DFT results

HISS run on extra H atom at an interstitial site near the amorphous HfO2/amorphous InGa3Zn2O8 interface, 4.9 Å into the amorphous InGa3Zn2O8 from interface 1, bonded to 1 O at charge +1, bonded to 1 Ga + 1 Zn at charge -1 (remark: one site in one model; one charge is only metastable; a charge may be bound only by the small cell; its depth differs with its charge; the same calculation in HSE06 missed its lab check) finished: ε(+1/0) − E_VBM, a-InGa3Zn2O8 = 6.68 eV
TASK run on extra H atom at an interstitial site near the amorphous Al2O3/amorphous InGa3Zn2O8 interface, 0.6 Å into the amorphous InGa3Zn2O8 from interface 1, bonded to 1 O at charge +1, bonded to 1 Zn at charge -1 (remark: one site in one model; the glass itself may hold the carrier; the same calculation in HSE06 missed its lab check) finished: ε(+1/-1) − E_VBM, a-InGa3Zn2O8 = 2.55 eV